{"formula": "Cs₄TeS₅", "sg": "No. 1", "xc": "r2SCAN+rVV10", "calculated density [g cm⁻³]": 3.94, "energy relative to the most stable decomposition products [meV per atom]": 1, "cohesive energy (E_coh) [eV per atom]": 3.13}
{"formula": "Rb₃GaTe₃", "sg": "No. 176", "xc": "r²SCAN", "calculated density [g cm⁻³]": 3.37, "energy relative to the most stable decomposition products [meV per atom]": 53, "cohesive energy (E_coh) [eV per atom]": 2.71}
{"formula": "BaAlSiH", "sg": "No. 156", "xc": "r²SCAN", "calculated density [g cm⁻³]": 3.78, "energy relative to the most stable decomposition products [meV per atom]": -75, "cohesive energy (E_coh) [eV per atom]": 3.70}
{"formula": "K₂NbO₃(OH)", "sg": "No. 4", "xc": "r²SCAN", "calculated density [g cm⁻³]": 3.64, "cohesive energy (E_coh) [eV per atom]": 5.00}
{"formula": "SrCaSi", "sg": "No. 189", "xc": "r²SCAN", "calculated density [g cm⁻³]": 2.84, "energy relative to the most stable decomposition products [meV per atom]": 41, "cohesive energy (E_coh) [eV per atom]": 3.35}
{"formula": "Sr₂IrAl", "sg": "No. 38", "xc": "r²SCAN", "calculated density [g cm⁻³]": 5.59, "energy relative to the most stable decomposition products [meV per atom]": 146, "cohesive energy (E_coh) [eV per atom]": 3.95, "electronic DOS g(E_F) [per eV per atom]": 0.46}
{"formula": "HfOs₂", "sg": "No. 194", "xc": "r²SCAN", "calculated density [g cm⁻³]": 18.74, "energy relative to the most stable decomposition products [meV per atom]": 87, "cohesive energy (E_coh) [eV per atom]": 7.96, "electronic DOS g(E_F) [per eV per atom]": 0.85}
{"formula": "NaSCN", "sg": "No. 62", "expt.": "density 1.73 g/cm³ (rhombic, 293 K)", "xc": "r²SCAN", "calculated density [g cm⁻³]": 1.79, "energy relative to the most stable decomposition products [meV per atom]": 60, "cohesive energy (E_coh) [eV per atom]": 4.56}
{"formula": "cubic PbTiO3", "sg": "Pm-3m", "expt.": "PbTiO3 (macedonite, tetragonal, P4mm): density 7.82 g/cm³ (natural mineral)", "xc": "r2SCAN+rVV10", "calculated density [g cm⁻³]": 8.33, "energy relative to the most stable decomposition products [meV per atom]": 19, "cohesive energy (E_coh) [eV per atom]": 5.90}
{"formula": "Cs2Ti2O5", "sg": "P-43m", "xc": "r2SCAN+rVV10", "calculated density [g cm⁻³]": 3.61, "energy relative to the most stable decomposition products [meV per atom]": 145, "cohesive energy (E_coh) [eV per atom]": 5.66}
{"formula": "GeBr₂", "sg": "No. 60", "xc": "optB86b-vdW", "calculated density [g cm⁻³]": 4.19}
{"formula": "BiWO₃", "sg": "No. 221", "xc": "GGA-PBEsol", "calculated density [g cm⁻³]": 11.51, "electronic DOS g(E_F) [per eV per atom]": 0.60}